The S-vacancy pair (S_N–V_Ga) in hexagonal gallium mononitride (total magnetization (μB): 1 for q = -1, 0 for q = -2) was studied in r²SCAN + one-dimensional multiphonon theory with HSE06 coupling (remark: such values missed their lab check badly, and real capture can be far faster), where its direct multiphonon electron capture cross-section at 300 K, charge state -1 equals 7.1e-20 cm². Within HSE06 + one-dimensional multiphonon theory, C replacing O in rutile tin(IV) oxide (total magnetization (μB): 1 for q = +3, 0 for q = +2) (remark: it has rearranged away from the named sites; the same atoms are lower as another defect; one vibration describes it poorly; from an extrapolated curve; other routes probably dominate; such values missed their lab check badly, and real capture can be far faster) is found to have a direct multiphonon electron capture cross-section at 300 K, charge state +3 of 5.3e-19 cm², a direct multiphonon electron capture cross-section at 450 K, charge state +3 of 3.3e-17 cm², a nonradiative electron capture coefficient at 300 K, direct multiphonon emission, for a center initially in charge state +3 of 1.3e-11 cm³/s and a thermal activation energy of σ_n near 300 K, electron capture at q = +3 of 0.33 eV. The C-O pair (C_i–O_i) in 4H-carborundum (No. 186) (total magnetization (μB): 0 for q = +2, 1 for q = +1) was studied in DD-r²SCAN + one-dimensional multiphonon theory with HSE06 coupling (remark: from an extrapolated curve; other routes probably dominate; such values missed their lab check badly, and real capture can be far faster), where its direct multiphonon electron capture cross-section at 300 K, charge state +2 equals 1.9e-24 cm². A Te vacancy in zinc-blende ZnTe (total magnetization (μB): 0 for q = +2, 1 for q = +1) was studied in HSE06 + one-dimensional multiphonon theory (remark: one charge is never the lowest (negative U); one vibration describes it poorly; from an extrapolated curve; near or past the s-wave limit, so it only shows fast capture; such values missed their lab check badly, and real capture can be far faster), where its direct multiphonon electron capture cross-section at 300 K, charge state +2 equals 3e-12 cm², its direct multiphonon electron capture cross-section at 150 K, charge state +2 equals 5.3e-12 cm², its direct multiphonon electron capture cross-section at 450 K, charge state +2 equals 1.9e-12 cm², its nonradiative electron capture coefficient at 300 K, direct multiphonon emission, for a center initially in charge state +2 equals 0.00010 cm³/s and its thermal activation energy of σ_n near 300 K, electron capture at q = +2 equals -0.03 eV. The W-H pair (W_Hf–H_i) in hafnium zirconate (No. 7) (total magnetization (μB): 2 for q = -1, 1 for q = -2, metastable minimum for q = -2) was studied in DD-r²SCAN + one-dimensional multiphonon theory with HSE06 coupling (remark: such values missed their lab check badly, and real capture can be far faster), where its direct multiphonon electron capture cross-section at 300 K, charge state -1 equals 3.3e-16 cm². Ru replacing Ti in tetragonal strontium titanium trioxide (total magnetization (μB): 3 for q = +1, 2 for q = 0) was studied in HSE06 + one-dimensional multiphonon theory (remark: the carrier changes its orbital on the way; depends on the cell's size; may include a distortion of the host itself; depends on where the coupling is taken; such values missed their lab check badly, and real capture can be far faster), where its direct MPE hole capture cross section at 300 K (initial charge 0) equals 3.6e-19 cm², its direct MPE hole capture cross section at 150 K (initial charge 0) equals 2.4e-19 cm², its direct MPE hole capture cross section at 450 K (initial charge 0) equals 7.3e-19 cm², its nonradiative hole capture coefficient at 300 K, direct multiphonon emission, for a centre initially in charge state 0 equals 2.3e-12 cm³/s and its local Arrhenius activation energy of the cross-section for capturing a hole at charge 0, near 300 K equals 0.03 eV. Within HISS + one-dimensional multiphonon theory with HSE06 coupling, the Al-Al pair (Al_Hf–Al_Hf) in m-hafnium(IV) oxide (total magnetization (μB): 1 for q = -1, 0 for q = -2, metastable minimum for q = -1) (remark: one charge is never the lowest (negative U); the host also self-traps holes; from an extrapolated curve; other routes probably dominate; such values missed their lab check badly, and real capture can be far faster) is found to have a direct MPE hole capture cross section at 300 K (initial charge -2) of 6.8e-16 cm². Within r²SCAN + one-dimensional multiphonon theory with HSE06 coupling, the As-Sb pair (As_Si–Sb_Si) in diamond cubic elemental silicon (No. 227) (total magnetization (μB): 1 for q = +1, 0 for q = 0) (remark: it has rearranged away from the named sites; the pair isn't bound at some charges; one vibration describes it poorly; from an extrapolated curve; near or past the s-wave limit, so it only shows fast capture; such values missed their lab check badly, and real capture can be far faster) is found to have a direct multiphonon electron capture cross-section at 300 K, charge state +1 of 1.3e-12 cm². Within DD-r²SCAN + one-dimensional multiphonon theory with HSE06 coupling, the Li-N pair (Li_Zn–N_O) in monoclinic indium gallium zinc oxide (No. 10) (ordered cation arrangement, O site bonded to 2 Ga and 2 Zn at 2.03 Å on average, net magnetization 1 μB (q = +1), 0 μB (q = 0)) (remark: one charge is never the lowest (negative U); other routes probably dominate; such values missed their lab check badly, and real capture can be far faster) is found to have a direct multiphonon electron capture cross-section at 300 K, charge state +1 of 1.3e-15 cm². Mg replacing In in bixbyite diindium trioxide (In site, CN = 6 (O), d_avg = 2.19 Å, M = 2 μB (q = +1), 1 μB (q = 0)) was studied in HSE06 + one-dimensional multiphonon theory (remark: the same atoms are lower as another defect; from an extrapolated curve; other routes probably dominate; such values missed their lab check badly, and real capture can be far faster), where its direct multiphonon electron capture cross-section at 300 K, charge state +1 equals 4.5e-18 cm², its direct multiphonon electron capture cross-section at 150 K, charge state +1 equals 7.1e-19 cm², its direct multiphonon electron capture cross-section at 450 K, charge state +1 equals 1.5e-17 cm², its nonradiative electron capture coefficient at 300 K, direct multiphonon emission, for a center initially in charge state +1 equals 1.1e-10 cm³/s and its thermal activation energy of σ_n near 300 K, electron capture at q = +1 equals 0.08 eV. Within HISS + one-dimensional multiphonon theory with HSE06 coupling, Hg replacing Ti in rutile (titanium(IV) oxide) (total magnetization (μB): 1 for q = +1, 0 for q = 0) (remark: one charge is never the lowest (negative U); depends on the cell's size; the host also self-traps holes; other routes probably dominate; such values missed their lab check badly, and real capture can be far faster) is found to have a direct MPE hole capture cross section at 300 K (initial charge 0) of 7.7e-19 cm². Within r²SCAN + one-dimensional multiphonon theory with HSE06 coupling, Bi replacing In in zinc-blende indium monophosphide (No. 216) (total magnetization (μB): 0 for q = +2, 1 for q = +1) (remark: from an extrapolated curve; other routes probably dominate; such values missed their lab check badly, and real capture can be far faster) is found to have a direct multiphonon electron capture cross-section at 300 K, charge state +2 of 8.9e-22 cm². The Zn-H pair (Zn_Al–H_i) in α-aluminum(III) oxide (total magnetization (μB): 1 for q = -1, 0 for q = -2) was studied in HISS + one-dimensional multiphonon theory with HSE06 coupling (remark: one charge is never the lowest (negative U); the pair isn't bound at some charges; such values missed their lab check badly, and real capture can be far faster), where its direct multiphonon electron capture cross-section at 300 K, charge state -1 equals 9.8e-18 cm².